Computed values

formula; symmetry; system; method; remark; net magnetic moment μ [μ_B/atom]
CoPdNi2; R3m; -1.2% biaxial strain in the (0001) plane; rMS-RPBEl; -; 0.90
VMoTe₄; P-6m2; -; GGA-PBEsol; -; 0.15
Al₄NiCuRh₆; I4/mmm; -1.5% (100) biaxial strain; GGA-PBEsol; -; 0.14
CoV; Pm-3m; -; GGA-PBEsol; -; 0.91
PdVGe; P-62m; -; HSE06; not the ground state; 0.79
V₃Ba₂O₉; P2₁; uniaxial strain ε = +0.75% along [001]; r2SCAN+D3(BJ)-ATM; -; 0.07
ZnAuTi; P4mm; -; r2SCAN+rVV10; -; 0.31
Ga₃GdO₆; C2/m; -; HSE06; -; 0.70
1T-vanadium disulfide; P-3m1; [11-20], [0001] shear strain component = +2.25%; r²SCAN; -; 0.33
MoTiReS₆; P3m1; -; r2SCAN+rVV10; -; 0.06
Mg3Ru2Ag; P4/mmm; -; r²SCAN; -; 0.31
W₂VS₄; C2/m; -; HSE06; -; 0.43
TaV2MoO6; R3; -; PBEsol+SOC; doubtful; 0.30
Cr₂TiCN₂; P3m1; -; BEEF-vdW; -; 0.09
FeMnO₃; R3; -; MS1; -; 0.69
NiGeO₃; R3c; constrained to the NiSnO₃ lattice; LDA; -; 0.40
CuNi; Pm-3m; -; mTASK; -; 0.18
ZrMo₂S₃Te₃; P3m1; constrained to the Hf₂ZrS₃Te₃ lattice; HSE06; -; 0.24
InNiF6; R-3; +3% uniaxial strain along [0001], other dimensions held; r²SCAN; -; 0.38
SnMn₂Se₄; Cmmm; -; HISS; -; 0.00
Ni₂DyO₆; P-31m; -; TASK; -; 0.67
Cd₃Ir₂Fe; P4/mmm; constrained to the FeIr₂Al₃ lattice; r2SCAN+SOC; -; 0.45
Ba2CuTeO6; I4/mmm; -; HSE06; -; 0.10
W₃VSe₇Te; P3m1; -; mBEEF; -; 0.09